aqueous HF etching step breaking the Si-O bond of SiH(CH$_3$)$_2$-OSiH$_3$ (silylated oxide or low-k film cluster model), 3 extra explicit H2O, [etchant] = 1 M, associative pathway; ωB97M-V/SMD//B3LYP-D4 (remark: this method missed its lab check); ΔE$_{el}$(separated reactants → reactant complex) -20.8 kJ/mol; electronic energy of TS1 (Si–F bond formation and 2 H transfers) relative to the separated reactants 26.2 kJ/mol; E$_{el}$(adduct intermediate) − E$_{el}$(separated reactants) 22.3 kJ/mol; second-transition-state electronic energy ΔE measured from the isolated reactants (Si–O bond scission accompanied by 2 H transfers) 29.0 kJ/mol; electronic energy ΔE of the product complex referenced to the free reactants -31.7 kJ/mol
wurtzite Zn0.67Mg0.33O with Na on 8.33% of the cation sites and compensating vacancies on 4.17% of the O sites, stress-free, one quasi-random Zn28Mg16Na4O46 cell, single domain; DFT-PBEsol (remark: not checked against measurements); e33 piezoelectric coefficient 1.42 C/m²; e31 piezoelectric coefficient -0.44 C/m²; e15 piezoelectric coefficient -0.47 C/m²; effective thin-film piezoelectric coefficient e$_{31}$,f -1.22 C/m²
α-quartz GeO2 [P3121], F on O's site next to Si on Ge's site, charge +1, atom: Si with 1 F at 1.59 Å and 3 O at 1.62 Å, part of the defect; r2SCAN ΔSCF (remark: such values missed their lab check; the frozen core may make Si's shifts 10 to 20% too large); ΔE$_B$(Si 2p) relative to Si_Ge (q = 0) 0.78 eV; initial-state contribution to the Si 2p core-level shift relative to substitutional Si on the Ge site in charge state 0 0.59 eV; final-state component of the Si 2p CLS (vs. Si_Ge with q = 0) 0.19 eV
AB-type thermal ALD process for W on W(110) (A = W((CH$_3$)$_3$CN)2(N(CH$_3$)$_2$)2, B = CH$_3$OH), doses: 10 Pa for 2 s then 100 Pa for 10 s, with 5 s purges; a mean-field microkinetic model on RPBE//rev-vdW-DF2 (worse than guessing on published processes) (remark: this model missed its lab check; the model has no sink for the precursor's carbon, so any that stays limits growth; no growth of W, with solid WC favoured; that may be false, as this functional puts deposition too far uphill); net W GPC at 100 °C 0.00 atoms/nm²; net W GPC at 200 °C 0.00 atoms/nm²; net W GPC at 300 °C 0.00 atoms/nm²; net W GPC at 400 °C 0.00 atoms/nm²
subsurface interstitial O under the stepped Ru(10-15) surface, the most weakly bound atom of an adsorbed layer of 4.9 O atoms/nm² (5 per cell), with the others left on the surface, most stable site up to 2.15 Å deep; RPBE on rescaled rev-vdW-DF2 geometries (remark: the same calculation in rev-vdW-DF2 missed its lab check on pure metals); energy relative to the O adatom 2.12 eV
TiC (titanium carbide) [Fm$\bar{3}$m, cubic], S interstitial (S$_{\mathrm{i}}$), lowest-energy site, S referenced to H$_2$S with H$_2$ as by-product; RPBE on rescaled r2SCAN geometries (remark: not checked against measurements; the lowest interstitial has a host atom off its site, which may take a high barrier to reach; in the undisturbed crystal it would dissolve less, bind to vacancies much more strongly and perhaps move faster); solution energy E$_{sol}$ excluding zero-point energy 3.33 eV; zero-point-corrected dissolution energy (zero-point term from r²SCAN) 3.27 eV
Al$_{0.25}$Ga$_{0.75}$N grown pseudomorphically on GaN(0001), Ga atom (bonded to 4 N at 1.89 to 2.33 Å and 1 H at 1.94 Å; bonded to the added H; 4.3 Å into the Al0.25Ga0.75N from the interface at the N face (000-1) of GaN) at interstitial H (charge +1; 2.3 Å into the Al0.25Ga0.75N from the interface at the N face (000-1) of GaN) in a stack; PBEsol ΔSCF on HSE06 geometries (remark: atoms' shifts narrowly missed their lab check; one small model of the interface; the alloy is an ordered stand-in; includes this model's interface dipole); Ga 2p core-level shift (CLS) from the mean binding energy inside the GaN in the absence of the defect 1.10 eV; gallium 2p chemical shift excluding final-state screening, referred to the average photoemission line inside the GaN without the defect 1.20 eV; core-hole screening term in the gallium 2p photoemission shift from the mean line inside the GaN before the defect is introduced -0.10 eV
aqueous cleavage of the Si-O bond of Si(OH)3-OSO2OH (a cluster model of SiO2 in sulfuric acid) by HO2⁻ (keeping its O-O bond), 3 extra explicit H2O, [etchant] = 1 M, associative pathway; ωB97M-V/C-PCM//B3LYP-D4 (remark: this method missed its lab check); ΔG(separated reactants → product complex) at 25 °C -127.1 kJ/mol